Task: estimate the HSE result for W2Se3S (R3m).
Answer: computed least direct gap 1.10 eV